PBEsol0 run on TaCoCuAl [F4̄3m, #216] finished: calculated maximum bandgap in the neighbourhood of the Fermi energy = 1.075 eV, calculated ε(lowest unoccupied) − ε(highest occupied) = 1.075 eV
HSE run on In₄Ga₄As₃Sb₅ [P1, #1], phosphorus on the arsenic site (P(As)) (site 2 of 2), 1 in 6 finished: calculated maximum bandgap in the neighbourhood of the Fermi energy = 0.305 eV, calculated ε(lowest unoccupied) − ε(highest occupied) = 0.305 eV